Calculated properties

Calculations on one N₂ molecule on free-standing graphene with a hexagonal pore made by removing one C6 ring with r²SCAN+rVV10 (remark: r2SCAN+rVV10 missed its lab check on the few such cases measured; the molecule can also react with the sheet) yield an adsorption energy (in its physisorption well, negative if bound) of -0.117 eV.
With r²SCAN+rVV10, we obtain for the reaction P2(g) → P2* (adsorption of a growth species) on clean (110)-oriented AlAs surface (1.36 nm² cell) (remark: not checked against measurements) an adsorption energy (negative if bound) of -1.20 eV.
With RPBE-D3(0) on r²SCAN+rVV10 geometries, we obtain for one N₂ molecule on free-standing 1L 1H-WS₂ with a closest-spaced pair of S vacancies, one in the upper and one in the lower face (remark: r2SCAN+rVV10 missed its lab check on the few such cases measured; the molecule can also react with the sheet) an adsorption energy (in its physisorption well, negative if bound) of -0.177 eV.
With r²SCAN+rVV10 on rescaled rev-vdW-DF2 geometries, we obtain for atomic O on the Ni/Si-terminated NiSi(010) surface (axes b < a < c, 1.7 O atoms/nm², most stable site) (remark: the same calculation in rev-vdW-DF2 missed its lab check on pure metals) an adsorption energy (O taken from gaseous H2O minus H2, negative if exothermic) of -1.27 eV.
Calculations on the reaction Sb2(g) → Sb2* (adsorption of a growth species) on clean (111) surface of silicon in its 2×2 adatom reconstruction (1.54 nm² cell) with HSE06-D3(BJ)//r²SCAN+rVV10 (remark: not checked against measurements; a bond of the slab itself opens) yield an adsorption energy (negative if bound) of -4.41 eV.
Calculations on one Ar atom on free-standing monolayer 1H-MoS2 with a hole of one ring (three Mo and three S columns) with r²SCAN+rVV10 (remark: r2SCAN+rVV10 missed its lab check on the few such cases measured; the empty sheet may be in a higher spin state) yield an adsorption energy (in its physisorption well, negative if bound) of -0.287 eV.
Calculations on one He atom on free-standing single-layer 1H-MoSe₂ bearing one top-face O-for-Se substitution with rev-vdW-DF2 on r²SCAN+rVV10 geometries (remark: r2SCAN+rVV10 missed its lab check on the few such cases measured) yield an adsorption energy (in its physisorption well on the upper side, negative if bound) of -0.032 eV.
With RPBE//r²SCAN+rVV10, we obtain for the reaction GaCl(g) → GaCl* (adsorption of a growth species) on clean InAs(111)B-(2×2) surface (1.92 nm² cell) (remark: not checked against measurements; a bond of the slab itself opens) an adsorption energy (negative if bound) of -0.18 eV.
With rev-vdW-DF2, we obtain for an adatom of fluorine on the Al₃Ti(110) surface terminated by aluminum atoms (1.4 F atoms/nm², most stable site) (remark: this method missed its lab check on pure metals) an adsorption energy (F taken from gaseous HF minus ½ H2, negative if exothermic) of -1.52 eV.
With BEEF-vdW on rescaled rev-vdW-DF2 geometries, we obtain for atomic B on the Si-terminated MnP-type RhSi(011) surface (axes b < a < c, 1.3 B atoms/nm², most stable site) (remark: the same calculation in rev-vdW-DF2 missed its lab check on pure metals) an adsorption energy (B taken from gaseous BH3 minus 3/2 H2, negative if exothermic) of 0.19 eV.
Calculations on chemisorbed S on stepped Rh(211) (1.4 S atoms/nm², most stable site) with BEEF-vdW on rescaled rev-vdW-DF2 geometries (remark: the same calculation in rev-vdW-DF2 missed its lab check on pure metals) yield an adsorption energy (S taken from gaseous H2S minus H2, negative if exothermic) of -2.30 eV.
With BEEF-vdW on rescaled rev-vdW-DF2 geometries, we obtain for chemisorbed O on stepped Ir(211) (1.4 O atoms/nm², most stable site) (remark: the same calculation in rev-vdW-DF2 missed its lab check on pure metals) an adsorption energy (O taken from gaseous H2O minus H2, negative if exothermic) of -0.08 eV.